DFT results

Q: What does LAK on r2SCAN geometries give for a Ga atom (bonded to 4 O; 3.68 Å from the defect) at an O vacancy holding one H (charge +1; as H on metal; the missing O was bonded to 2 In, 1 Ga and 1 Zn; nearest metals Ga at 1.6 Å, Zn at 2.0 Å, In at 2.2 Å, In at 2.6 Å and Zn at 3.3 Å) in non-crystalline InGaZnO4 formed by cooling at 3 kelvin per picosecond (remark: such values missed their lab check; a learned potential made the glass)?
A: The C_Q(⁷¹Ga) is -18.2 MHz.

Q: What does HSE06 on r2SCAN geometries give for a Ga atom (bonded to 5 O; 3.96 Å from the defect) at an O vacancy (charge 0; the missing O was bonded to 3 Ga; nearest metals Ga at 1.4 Å, Ga at 1.5 Å, Ga at 2.3 Å, Ga at 3.2 Å and Ga at 3.6 Å) in Ga2O3 (amorphous) (remark: such values missed their lab check; a learned potential made the glass)?
A: The C_Q(⁷¹Ga) is 26.7 MHz.